Simulation summary

MoFe4Cu [F-43m] by r2SCAN -> elastic stiffness C11 282 GPa, elastic stiffness C12 121 GPa, elastic stiffness C44 123 GPa
Ta2C [Pbcn] by r2SCAN -> shear modulus μ 146 GPa, Young's modulus of elasticity 373 GPa, Poisson's ratio (μ) 0.28, ρ_calc 15 g/cm³, bulk modulus 282 GPa, universal anisotropy factor A_U 0.07 [expt.: Ta2C (phase not stated): density = 15.1 g/cm³ (298 K, specific gravity relative to water)]
IrCoBa2 [R3m] by r²SCAN+rVV10 -> real relative permittivity (n² − k²) at 633 nm 1.9, absorptive part ε_2 of the complex permittivity for 633 nm light 14
PdRhO3 [Cmmm] by r2SCAN -> mean Bader atomic volume of palladium 14.3 Å3, mean Bader atomic volume of rhodium 11.5 Å3, mean Bader atomic volume of oxygen 10.0 Å3
Al3Pt4Y2Si [P-4m2] by r2SCAN -> g(E_F) 0.33 per eV per atom
ThBeAcN3 [P2_1/m] by r2SCAN -> number of electrons in occupied 5f states per Th atom 0.7, VBM-referenced center of mass of the occupied Th 5f partial DOS -1.38 eV, number of electrons in occupied 2p states per N atom 4.0, VBM-referenced center of mass of the occupied N 2p partial DOS -1.85 eV
C12H36GaI3O6S6 [R-3] by r²SCAN+rVV10 -> mean atoms-in-molecules (AIM) charge on Ga 2.08 e, mean atoms-in-molecules (AIM) charge on H 0.10 e, mean atoms-in-molecules (AIM) charge on C -0.23 e, mean atoms-in-molecules (AIM) charge on O -1.32 e, mean atoms-in-molecules (AIM) charge on S 1.20 e, mean atoms-in-molecules (AIM) charge on I -0.73 e
BeP2O6 [P21/c] by r2SCAN -> bulk-to-shear modulus ratio 1.16, P-wave velocity V_P 6.34 km s⁻¹, transverse elastic wave velocity v_t 4.01 km s⁻¹, average sound speed v_avg 4.41 km s⁻¹, Debye characteristic temperature 581 K, κ_ph,min 1.6 W/(m K)
monoclinic Mo3Sm2O12 by r2SCAN -> effective electron mass at 9° to the a direction 1.7 m0, m_e* along b 4.3 m0, electron effective mass at 9° from c* 6.5 m0
Pt3Sr2GeSi4 [P-4m2] by r2SCAN -> mean Bader atomic volume of strontium 16.9 Å3, mean Bader atomic volume of platinum 25.2 Å3, mean Bader atomic volume of germanium 19.1 Å3, mean Bader atomic volume of silicon 14.4 Å3
CrZnMg6O8 [P4/mmm] by r²SCAN+U -> mean Bader atomic volume of magnesium 4.5 Å3, mean Bader atomic volume of zinc 8.6 Å3, mean Bader atomic volume of chromium 9.0 Å3, mean Bader atomic volume of oxygen 13.5 Å3
RhNiTi6 [I4/mmm] by r2SCAN -> hyperbolic bandwidth 0.00 eV, mean interband ε″ (800–2500 nm) 51